Simulation summary

reduced-density amorphous InGaZnO₄ (ρ = 5.24 g cm⁻³), O atom (neighbours Zn at 1.86 Å (which has 3 O), Zn at 1.92 Å (4 O), In at 2.11 Å (5 O); 3.58 Å from the defect) at an O vacancy (charge +1; the missing O was bonded to 2 Ga and 1 Zn; nearest metals Ga at 1.8 Å, Ga at 1.8 Å, Zn at 2.1 Å, Zn at 2.9 Å and Zn at 3.6 Å)
functional: HSE06 on r2SCAN geometries
remark: not checked against measurements; a learned potential made the glass; the structure isn't a minimum in HSE06; this form is never the stable one in HSE06
¹⁷O isotropic hyperfine coupling constant: -32.3 MHz
smallest-magnitude ¹⁷O A-tensor principal component: -21.4 MHz
principal value of A(¹⁷O) with the second-largest magnitude: -21.8 MHz
largest-magnitude principal value of the ¹⁷O hyperfine tensor: -53.8 MHz